{"formula": "orthorhombic ordered Ga0.5Al0.5As0.5Sb0.5", "sg": "#25", "xc": "PBEsol", "remark": "without LO-TO splitting", "top zone-centre optical mode [cm⁻¹]": 343}
{"formula": "orthorhombic Mo-Pt compound MoPt3", "sg": "#59", "case": "+0.8% (100) biaxial strain", "xc": "r²SCAN", "remark": "without LO-TO splitting", "top zone-centre optical mode [cm⁻¹]": 196}
{"formula": "hexagonal ordered Cs0.5K0.5LaO2", "sg": "#187", "xc": "r²SCAN", "remark": "without LO-TO splitting", "top zone-centre optical mode [cm⁻¹]": 437}
{"formula": "In3Al2Sb2As3", "sg": "R3m", "case": "+2% uniaxial strain along [1-100], other dimensions held", "xc": "PET-MAD-S 1.6 (machine-learned potential)", "remark": "without LO-TO splitting", "top zone-centre optical mode [cm⁻¹]": 351}